Computed values

Within r2SCAN meta-GGA, Ba1 P2 Ti2 (space group I4/mmm) is found to have a density of 4.42 g/cc, a formation energy with respect to competing phases of 89 meV per atom, a cohesive energy of 4.81 eV per atom and a total density of states (TDOS) at EF of 0.79 per eV per atom.
Within r2SCAN+rVV10, EuH2S2 (space group R-3m) is found to have a max. atomic moment of 6.88 μB, a magnetization of 0.89 T and a ferromagnetic stabilization energy relative to the lowest competing magnetic order of 3 meV per magnetic atom.
Ca2 Eu1 O6 Sb1 (space group R3) was studied in DFT (PBEsol), where its f-electron excitation energy to the unoccupied bands in the Hubbard-I approximation equals 7.7 eV.
Hf1 S2 Se4 Zr2 (space group P3m1) was studied in r2SCAN+rVV10, where its E_form equals -1.6 eV per atom.
Cl1 Cs5 S2 (space group P2_1/c) was studied in HSE06 hybrid DFT, where its calculated Eg^dir equals 3.09 eV.
Cs1 Na1 O6 Ru2 (space group P-31m) was studied in r2SCAN+rVV10, where its net magnetic moment μ equals 0.0 μ_B/atom.
Within r2SCAN meta-GGA, Ca1 O6 Si2 Sr1 (space group Fm-3m) (nonmagnetic calculation) is found to have a cell volume per atom of 9 Å3/atom.
Within r2SCAN+U, Fe2 Li1 O6 Sb1 (space group Fdd2) is found to have an E_form of -1.7 eV per atom.
F2 Ra2 Te1 (space group P-3m1) was studied in r2SCANh, where its calculated Eg^dir equals 2.75 eV, its density equals 6.51 g/cc and its formation energy with respect to competing phases equals 74 meV per atom.
La1 Na1 Ni1 O6 W1 (space group P2_1/m) was studied in r2SCAN+U, where its maximum strain on full Na extraction equals 2.4 %.
Within r2SCAN meta-GGA, P2 Ru2 Th1 (space group Pnma) is found to have an exothermicity of the O2 uptake reaction of 9.58 eV per molecule and an O2 mass uptake (step 1) of 2.5 %.
Within DFT (PBE), MgMn2CrSe4 (space group I222) is found to have a density of 4.19 g/cc, a formation energy with respect to competing phases of 123 meV per atom, a cohesive energy of 3.52 eV per atom and a total density of states (TDOS) at EF of 0.11 per eV per atom.